Computed values

We ran LAK on r2SCAN geometries on an O atom (bonded to 2 Ga and 1 Zn; 2.56 Å from the defect) at interstitial H (charge -1; as H on metal; nearest metals Ga at 1.5 Å, Ga at 2.5 Å, Ga at 2.8 Å, Ga at 2.9 Å and Ga at 2.9 Å) in a-GaZnO (Ga:Zn = 5:1) (remark: such values missed their lab check; a learned potential made the glass; usually not the lowest form at this charge; includes a lasting rearrangement of the glass; the sign means little, as η is near 1) and found that its ¹⁷O quadrupolar coupling constant C_Q is -4.67 MHz.
When a surface In atom (bonded to 3 As, and to F of the adsorbate; 0.4 Å below the adsorbate-free surface's top heavy atom) beside the adsorbed product of the step WF6 → WF5* + F* on bare (110) face of InAs (0.64 nm⁻² coverage) is calculated with PBEsol ΔSCF on r2SCAN+rVV10 geometries (remark: its lab check passed, but had no case like this; the product may have lower forms), the In 3d5/2 binding energy shift relative to the substrate peak is -0.08 eV.
When Nb migration by the vacancy mechanism in TaSi2 (space group P6222) (on Ta's site, paired with a vacancy of Ta) is calculated with r2SCAN, the Bader charge of Nb in the lowest-energy configuration is 0.90 e, the μ(Nb) in the lowest-energy state is 0 μ_B, the defect relaxation volume in the ground state is -3.8 Å^3, the shortest Nb-Si distance in the lowest-energy state is 2.60 Å and the shortest Nb-Ta distance in the lowest-energy state is 3.23 Å.
We ran optB88-vdW//rev-vdW-DF2 on the reaction CH3OH* → CH2OH* + H* on Ru(10-15) precovered with 1.2 dmpd per nm² (1.69 nm² cell, dmpd: 2,4-dimethylpentadienyl) (remark: the same calculation in rev-vdW-DF2 missed its lab check on clean surfaces' barriers; any barrier to entering the layer is left out) and found that its E_TS − E(gas-phase reactant) is -0.42 eV.